Computed values

1. trigonal Ca2I6Pb [P-31m, #162], neutral O at an interstitial site (O_i), 27-atom cell, from the pure elements: r2SCAN+D3(BJ) ΔEf -0.40 eV
2. YPt2Cu [P4/mmm], neutral Cu-on-Y antisite, 32-atom cell, from the pure elements: DFT (r2SCAN) (remark: doubtful) ΔEf 2.95 eV
3. triclinic Ga8S3Se3Te2 [P1, #1], neutral vacant Te site (Va_Te) (site 2 of 2), 32-atom cell, from the pure elements: DFT-LDA (remark: doubtful: it includes the strain energy of another functional's geometry) ΔEf 1.79 eV
4. As3Se2 [R-3m], neutral As vacancy (3-fold site), 35-atom cell, As-rich: r2SCAN+D3(BJ) ΔEf 0.73 eV
5. tetragonal AgMg3Pt12 [P4/mmm, #123], neutral vacant Pt site (Va_Pt) (site 2 of 5), 32-atom cell, from the pure elements: DFT (PBEsol) ΔEf 1.44 eV
6. trigonal HfS2Se2Ta [P3m1, #156], neutral antisite S on the Se sublattice (S_Se) (next to 3 Hf), 24-atom cell, from the pure elements: r2SCAN+rVV10+SOC (remark: doubtful: it includes the strain energy of another functional's geometry) ΔEf -0.59 eV
7. hexagonal GaN3Y4 [P63/mmc, #194], neutral antisite Ga on the Y sublattice (Ga_Y) (6-fold site), 48-atom cell, from the pure elements: DFT-LDA (remark: doubtful: it includes the strain energy of another functional's geometry) ΔEf 5.19 eV
8. YZr2Pd9 [P4/mmm], neutral Zr-on-Pd antisite (site 1 of 4), 24-atom cell, from the pure elements: vdW-DF-cx (remark: doubtful: it includes the strain energy of another functional's geometry) ΔEf 3.02 eV